Ti2CO2 (I-4m2), at 12 GPa
functional: GGA-PBE
volume: 11.4 Å3/atom

scandium gallium aluminum sulfide ScGaAl₂S₆ (R3)
functional: MACE-MPA-0 (machine-learned potential)
volume: 18.7 Å3/atom

RuAg intermetallic (Cmmm), at 3 gigapascals
functional: GGA-PBEsol
largest Ru–ligand distance in the first coordination shell: 2.755 Å
dilatation ΔV/V: -1.486 %

tetragonal perovskite TiBaO₃
functional: GGA-PBEsol
formation enthalpy: -3.23 eV/atom
experimental value: formation enthalpy -1659.8 kJ/mol, or -3.4405 eV/atom (298 K)

ordered Mg₀.₃₇₅Zn₀.₆₂₅S (Pm), -2% equibiaxial strain in (100)
functional: PET-OMAD-S (machine-learned potential)
ΔE vs. the undeformed cell: 5.579 meV atom⁻¹
average of the two in-plane principal stresses (tension taken as positive): -2.196 GPa

niobium tungsten tin selenide NbWSn₂Se₈ (P3m1), at 6 gigapascals
functional: rev-vdW-DF2
density of states within about 0.4 eV of the Fermi energy: 0.427 states/eV per atom

calcium magnesium germanide CaMgGe (F4̄3m), -3% biaxial strain parallel to (111), zero out-of-plane strain
functional: SevenNet-0 (machine-learned potential)
ΔE vs. the undeformed cell: 15.36 meV atom⁻¹
average of the two in-plane principal stresses (tension taken as positive): -3.401 GPa

barium lead zirconium oxide BaPbZr₂O₆ (I4mm)
functional: GGA-PBEsol
volume: 14.6 Å3/atom

Al3N2P (Imm2)
functional: DFT-LDA
mass density: 3.015 g cm⁻³
average nearest-neighbor distance ⟨dNN⟩: 1.963 Å
a-axis length: 3.294 Å
b lattice parameter: 10.04 Å
c: 4.660 Å
mean radius of the first coordination shell around the aluminum site: 1.921 Å

potassium tungsten chloride K₂WCl₆ (Fm3̄m), at 1 gigapascals
functional: GGA-PBEsol
volume: 24.0 Å3/atom

Ta2NbN3 (R32), -0.8% biaxial strain in the (10-10) plane
functional: DFT-LDA
lowest zone-centre optic mode frequency (negative when imaginary): 224.8 1/cm

TiSiN₂O (Cm)
functional: GGA-PBE
conduction-band effective mass: 1.85 m₀

LuNbO4 (P-4m2)
functional: r²SCAN
volume: 11.2 Å3/atom

Mg₂GeSiN₄ (Pc), uniaxial strain ∥ [001]: -0.75%
functional: GGA-PBE
a-axis length: 5.129 Å
b lattice parameter: 6.605 Å
c: 5.380 Å
mass density: 3.742 g cm⁻³
average nearest-neighbor distance ⟨dNN⟩: 1.869 Å
shortest Ge nearest-neighbour distance: 1.855 Å

Ga3AlN2P2 (P3m1)
functional: GGA-PBEsol
remark: without LO-TO splitting
highest Γ-point phonon frequency: 601 1/cm

molybdenum germanide MoGe₃ (Pm3̄n)
functional: SCAN
volume: 15.6 Å3/atom